Computed values

[revPBE+D3] rhombohedral vanadium(III) oxide: lattice constant a = 4.845 Å, lattice constant c = 14.201 Å [measured: a = 4.94, c = 13.95 Å (D5_1 type (corundum))]
[r2SCAN meta-GGA] fluorite-type strontium fluoride: electronic permittivity = 2.16 [measured: electronic permittivity 2.08 (fluorite)]